Q: What does PBEsol give for a neutral Mo-on-W antisite (next to 6 Ag, 2 Ir and 4 W) in WMoIrAg (Pmm2) (32-atom cell)?
A: The density of states within about 0.4 eV of the Fermi level is 0.740 states/eV per atom.

Task: estimate the r2SCAN+rVV10 result for a neutral copper interstitial defect ($\mathrm{Cu_{i}}$) in monoclinic Sn$_3$TaS$_8$ (P2/m, no. 10) (24-atom cell).
Answer: density of states within about 0.4 eV of the Fermi level 0.200 states/eV per atom